optB86b-vdW run on Cd3HgSTe3 (Pm) (remark: doubtful: it includes the strain energy of another functional's geometry) finished: formation energy = -0.33 eV/atom
DFT-HSE06 run on CaMnSiCO6 (R3) finished: formation energy = -2.26 eV/atom